Computed values

ωB97M-V/SMD//B3LYP-D4 run on TS2 of the aqueous Si(OH)3-OSi(OH)3 + H2O reaction assisted by HF (Si–O cleavage, cluster model of SiO2), 3 further explicit waters, etchant at 1 mol/L, associative path; at this point: Si-O breaks and 2 H transfers finished: Wiberg index of the scissile Si–O bond to the leaving group = 0.39, intrinsic atomic orbital (IAO) charge on the Si center = 1.88 e, IAO charge on the leaving O = -0.94 e